First-principles data

With GGA-PBEsol, we obtain for Zr$_{2}$HfSiO$_{8}$ [P2/m, #10] a formation enthalpy of -3.25 eV atom⁻¹.
With PET-OMAD-S (machine-learned potential), we obtain for ordered Sn$_{0.1}$Si$_{0.4}$Ge$_{0.5}$ [Imm2, #44] a formation enthalpy of 0.03 eV atom⁻¹.
With PET-OMat-S (machine-learned potential), we obtain for Zr$_{3}$C$_{2}$N [P6$_{3}$22, #182] a formation enthalpy of -1.08 eV atom⁻¹.
With GGA-PBEsol, we obtain for ordered Hf$_{0.25}$Ti$_{0.75}$Si [Pm, #6] (remark: doubtful: it includes the strain energy of another functional's geometry) a formation enthalpy of -0.84 eV atom⁻¹.
With MACE-MPA-0 (machine-learned potential), we obtain for Al$_{2}$ScBiO$_{6}$ [I$\bar{4}$2m, #121] a formation enthalpy of -2.70 eV atom⁻¹.
Calculations on TiNiGeSi [Pm] with rSCAN (remark: doubtful: it includes the strain energy of another functional's geometry) yield a formation enthalpy of -0.36 eV atom⁻¹.
Calculations on antiperovskite GaMn$_{3}$C [Pm$\bar{3}$m, #221] with r²SCAN (remark: doubtful) yield a formation enthalpy of -0.19 eV atom⁻¹.
With r²SCAN, we obtain for NiRu$_{2}$Si$_{6}$ [I4/mmm, #139] a formation enthalpy of -0.32 eV atom⁻¹.
With GGA-PBE, we obtain for ordered Ga$_{0.5}$Al$_{0.5}$Sb [F$\bar{4}$3m, #216] a formation enthalpy of -0.18 eV atom⁻¹.
Calculations on Th2Zn17-type Fe$_{15}$Nd$_{2}$Si$_{2}$ with GGA-PBE yield a formation enthalpy of -0.03 eV atom⁻¹.
With WC, we obtain for LaLi$_{2}$ [Fd$\bar{3}$m, #227] a formation enthalpy of 0.11 eV atom⁻¹.
With LDA, we obtain for InCu$_{2}$Ag$_{3}$ [P$\bar{6}$m2, #187] (remark: doubtful: it includes the strain energy of another functional's geometry) a formation enthalpy of 0.19 eV atom⁻¹.